{"compound": "Al6GaInAs8", "space_group": "Imm2, orthorhombic", "method": "PBE+D3", "remark": "doubtful: it includes the strain energy of another functional's geometry", "mixing enthalpy with respect to Amm2 GaAl3As4 and Amm2 InAl3As4 [meV/atom]": 1.533}